Computed values

SnZrS2SeTe (P3m1, #156), (2+2) SL by PBE+D3(BJ) -> atomic volume 25 Å3/atom